Within DFT (PBEsol), TlTe2 (C2/m) is found to have a formation energy of -0.05 eV per atom.
Hf₅Al₂C₃ (R-3m) was studied in DFT (PBEsol), where its formation energy equals -0.82 eV per atom.
Sc₂Nb₆AsP₃ (Amm2) was studied in PET-OMAD-S (machine-learned potential), where its formation energy equals -0.87 eV per atom.
MgHg₃Se₂Te₂ (Cmmm) was studied in optB88-vdW (remark: doubtful: it includes the strain energy of another functional's geometry), where its formation energy equals -0.36 eV per atom.
Within DFT (PBEsol), Nb₄W₂Mo₃ (P-3m1) is found to have a formation energy of -0.09 eV per atom.
Within DFT (PBEsol), SnMn₂SeS₂ (C2/m) (remark: not the ground state) is found to have a formation energy of -0.43 eV per atom.
Measurements on AgGaSe2 (I-42d) find a formation enthalpy of -239.4 kJ/mol (298 K, EMF). Within DFT (PBEsol), AgGaSe₂ (Ibam) is found to have a formation energy of -0.33 eV per atom.
NbWS₂Se₂ (Pm) was studied in r2SCAN+D3(BJ), where its formation energy equals -0.94 eV per atom.
rutile-type TaO₂ was studied in DFT (PBEsol), where its formation energy equals -2.63 eV per atom.
Sr₃RuFe₂O₉ (P4/mmm) was studied in vdW-DF-cx (remark: doubtful: it includes the strain energy of another functional's geometry), where its formation energy equals -2.35 eV per atom.
Within DFT (PBEsol), Cr₃Pt₅ (P4/mmm) (remark: doubtful: it relaxed to a cell whose proportions differ from the given one's by over 8%) is found to have a formation energy of -0.22 eV per atom.
InGa₄AsPSb₃ (P1) was studied in DFT (PBEsol) (remark: doubtful: it relaxed to a cell whose proportions differ from the given one's by over 8%), where its formation energy equals -0.15 eV per atom.
SrY₂S₃ (Immm) was studied in PET-OMat-S (machine-learned potential), where its formation energy equals -2.01 eV per atom.
Within r2SCAN meta-GGA, Sr₃NiNb₂O₉ (P-3m1) is found to have a formation energy of -3.01 eV per atom.
InAl5As3P3 (P3m1) was studied in r2SCAN meta-GGA, where its formation energy equals -0.61 eV per atom.
Pb₂FeWO₆ (Fm-3m) was studied in DFT (PBEsol), where its formation energy equals -1.59 eV per atom.